First-principles data

GGA-PBEsol predicts that a two-dimensional crystal of Mo2SSe3 (in-plane εxx = εyy = +1.5%) (remark: doubtful) has an ionization potential (IP) of 5.7 eV. GGA-PBE predicts that Al2AsSb (R3m) has a min. optical phonon freq. at Γ (imag. as negative) of 60.10 cm⁻¹. rev-vdW-DF2 predicts that a two-dimensional crystal of GeTe has an ionization potential (IP) of 4.5 eV. PET-OMat-S+D3(BJ) (machine-learned potential) predicts that Rb4CdAsP (R3m) has an E_form of -0.3 eV per atom.